Calculated properties

formula	system	theory	remark	shortest bond length N-Si [Å]	longest bond length N-Si [Å]	bond length N-Hf (to the adsorbate) [Å]
pristine β-Si3N4(0001)	surface N atom (bonded to 2 Si, and to Hf of the adsorbate; 0.4 Å below the adsorbate-free surface's top heavy atom; one of 3 alike) beside the adsorbed product of the step HfCl3* → HfCl2* + Cl* (earlier: HfCl4 dissociates at its bond to Cl), θ = 0.67 nm⁻²	r²SCAN+rVV10	the surface is metastable, as it has a lower form; the product may have lower forms	1.68	1.69	2.24